optB88-vdW gives AgCl5FSnTl [P1, triclinic] an AgTlSnF6–AgTlSnCl6 mixing energy (P312 endmembers as reference) of -18.87 meV atom⁻¹.